First-principles data

With transition-state theory on r²SCAN+rVV10, we obtain for one triplet O2 molecule in amorphous GeSe2 (at one cell's bottleneck, centred 2.46 Å from the nearest atom of the undisturbed glass, closest contact O to Se 2.88 Å) (remark: not checked against measurements; a learned potential made the glass; the search can miss sites where the gas takes an electron or reacts; the top is approximate, as no saddle converged; uncertain by an order of magnitude or more; a real film may be far more permeable) a log10 of that cell's dilute-gas permeability in mol/(m s Pa) at 25 °C of -21.2, a log10 of that cell's dilute-gas permeability in mol/(m s Pa) at 200 °C of -18.8 and a log10 of that cell's dilute-gas permeability in mol/(m s Pa) at 400 °C of -17.6.
Calculations on Gd on Ti's site in cubic SrTiO3 in Pm-3m (with the pure elements as reservoirs) with hybrid DFT (HSE06) (remark: a hybrid suits this metal reservoir poorly; the guest's 4f shell is frozen; not checked against measurements) yield a formation energy (E<sub>F</sub> = E<sub>g</sub>/2) of 2.80 eV, a favoured charge state with the Fermi energy at the middle of the band gap of -1 e, a defect formation energy of the +1 charge state for E<sub>F</sub> at the valence band edge of 3.10 eV and a defect formation energy of the -1 charge state for E<sub>F</sub> at the valence band edge of 4.47 eV.
Calculations on an added Cl atom (bonded to 1 Si at 2.00 Å; 5.1 Å into the amorphous SiO2 from the interface) at a Si dangling bond (backed by three O) with added Cl (charge 0; 5.7 Å into the amorphous SiO2 from the interface) in a stack of nitrogen-containing SiO<sub>2</sub> on the (001) surface of silicon with hybrid DFT (HSE06) (remark: one small model of the interface) yield a ground-state Cl partial charge from intrinsic atomic orbitals of -0.28 e.
Calculations on the bond-breaking step MoO<sub>2</sub>F<sub>2</sub>* → MoO<sub>2</sub>F* + F* on boron-precovered molybdenum (110), 23.2 B nm⁻² (1.12 nm² surface supercell) with harmonic transition-state theory on optB88-vdW//rev-vdW-DF2 (remark: the same calculation in rev-vdW-DF2 missed its lab check on clean surfaces' barriers; the barrier may be far too high, as the path may not begin at the reactant's lowest pose; the barrier may be far too high, as the top wasn't joined to the reactant; no saddle, as the path falls straight to the products; may be too fast, as any rise to the separated fragments isn't counted) yield a log₁₀ of the surface reaction probability per collision from the gas phase at 300 °C of 0.0.
With G0W0@ωB97X-D3(BJ)//ωB97X-D3(BJ), we obtain for gaseous Ga(OH)(Me-amd)2 (name: bis(N,N'-dimethylacetamidinato)(hydroxo)gallium) (remark: not checked against measurements) a vertical ionization energy from occupied level 14 (counted from the HOMO, degenerate levels as one) of 14.6 eV, a vertical ionization energy from occupied level 15 (counted from the HOMO, degenerate levels as one) of 14.7 eV, a vertical ionization energy from occupied level 16 (counted from the HOMO, degenerate levels as one) of 15.5 eV, a vertical ionization energy from occupied level 17 (counted from the HOMO, degenerate levels as one) of 16.1 eV, a vertical ionization energy from occupied level 18 (counted from the HOMO, degenerate levels as one) of 16.4 eV and a vertical ionization energy from occupied level 19 (counted from the HOMO, degenerate levels as one) of 17.1 eV.
With r²SCAN+rVV10, we obtain for HBr on hydroxylated monoclinic ZrO<sub>2</sub>(001) with 7.5 bridging OH per nm² (adsorbed as the whole molecule, 0.93 per square nanometre) (remark: at best metastable, as a reacted form is lower in r2SCAN+rVV10) a Br-H(ads)···O hydrogen bond length (shortest, H···O) of 1.75 Å and a largest Br-H bond length change, adsorbed minus free molecule of 0.054 Å.
With hybrid DFT (HSE06), we obtain for a substitutional Ru impurity at the Ga site (RuGa) in zinc-blende GaP (charge -1, spin 1, about C3v symmetry, nucleus: P with 1 Ru at 2.30 Å and 3 Ga at 2.33 to 2.37 Å, 2.3 Å from the atom with the most spin, mean of 3 alike) (remark: the ground state is unsure; the isotropic part lacks core polarization) a smallest-magnitude principal value of the ³¹P hyperfine tensor of 41.2 MHz, a ³¹P hyperfine parameter A<sub>yy</sub> (principal value of intermediate magnitude) of 42.5 MHz and a strongest principal phosphorus-31 hyperfine coupling of 70.6 MHz.
With r²SCAN+rVV10, we obtain for a parallel bilayer of MgBr2 on GaSe in AbbA AbC stacking (stacking order: bottom → top, anions: uppercase, in-plane lattices: strained to match) (remark: not checked against measurements) a total energy with respect to AbbA BcA stacking of 55.82 meV per unit cell, a d<sub>int</sub> (distance between the layers' facing atomic planes) of 3.933 Å and an electrostatic potential step Δφ across the slab (vacuum above minus below) of 33.2 mV.